First-principles data

## N_O at the 180° domain wall parallel to (21-30) in hexagonal wurtzite ZnO, IDB* inversion domain boundary, kinks every 2½ unit cells, wall step by motion of these kinks, defect charge -1, 1 defect per 89 Å² of wall
r2SCAN on r2SCAN+rVV10 geometries results
remark: not checked against measurements; uncorrected for its images' field, which can attract the wall
activation energy of the single wall step that crosses the defect, taken in the easier direction: 0.417 eV
harder-direction activation barrier for a domain-wall step across the defect: 0.418 eV
overall activation energy for the domain wall to cross the defect, easier direction: 0.620 eV
overall energy barrier for the domain wall to pass the defect, harder direction: 0.642 eV